DFT results

Q: What does GGA-PBE give for GaAgCs2F6 [Fm-3m]?
A: The mean atomic volume is 18.1 Å³ per atom.